Calculated properties

Sr2ScNbO6 in C2/m by r2SCAN -> theoretical direct band gap 3.519 eV
AuClRb2 in Cmcm by TM -> atomic volume 35.5 Å³/atom
Cd3MgSSe3 in R3m by LMBJ -> reciprocal of the direction-averaged inverse hole effective mass 0.610 mₑ
Hg2S4Se3Zn5 in R3m by PBEsol -> second-order elastic constant C44 21.10 GPa, Voigt-Reuss-Hill Poisson ratio ν_VRH 0.333, longitudinal wave velocity of the polycrystalline aggregate 4.095 km s⁻¹, shear sound speed (polycrystalline) 2.049 km s⁻¹, Debye characteristic temperature from elastic data 243.5 K
AgAu4Ba2Cd2Zn in C222 by HISS -> density of electronic states g(E) within roughly 0.4 eV on either side of the Fermi level 0.352 states/eV per atom
Ba2BiO6Ta in C2/m, +1% uniaxial strain along [001] by r2SCAN -> atomic volume 15.8 Å³/atom
K2Li2Se4Ti in C222 by PBEsol -> bulk modulus K 18 GPa
FeGa2Te4 in P-42m by PBEsol (remark: not the ground state; without LO-TO splitting) -> highest phonon wavenumber at q = 0 (without LO–TO splitting) 229 cm-1
BeZnSi2Sb4 in I-4 by r2SCAN -> second-order elastic constant C33 98.44 GPa, second-order elastic constant C44 49.32 GPa, largest normal-mode wavenumber at the simulation cell's Brillouin-zone center 469.1 cm-1, Voigt-Reuss-Hill Poisson ratio ν_VRH 0.228, longitudinal wave velocity of the polycrystalline aggregate 4.775 km s⁻¹, shear sound speed (polycrystalline) 2.834 km s⁻¹
AgK2Sb in Cmcm, -0.75% uniaxial strain along [100] by B3PW91 -> theoretical band-gap energy 2.13 eV
1T-HfSe2 in P-3m1, -1.6% uniaxial strain along [1-100] by HSE06+D3 -> mean transverse normal strain 0.269 %
TiV2C2 in R-3m by HSE06 (remark: without LO-TO splitting) -> highest phonon wavenumber at q = 0 (without LO–TO splitting) 700 cm-1
F2Ga2MoO8W in P-4m2, -0.8% uniaxial strain along [100] by PET-OMat-S+D3(BJ) (machine-learned potential) (remark: without LO-TO splitting) -> highest phonon wavenumber at q = 0 (without LO–TO splitting) 968 cm-1
Al2MgSe4 in R-3m by r2SCAN+D3(BJ) -> theoretical band-gap energy 1.80 eV
TaPt in P4/mmm by PBEsol -> Debye characteristic temperature from elastic data 339.9 K
NaPRb2 in P63/mmc by LDA -> second-order elastic constant C33 26.73 GPa, second-order elastic constant C44 11.19 GPa, Voigt-Reuss-Hill Poisson ratio ν_VRH 0.255, longitudinal wave velocity of the polycrystalline aggregate 3.349 km s⁻¹, shear sound speed (polycrystalline) 1.922 km s⁻¹, Debye characteristic temperature from elastic data 202.7 K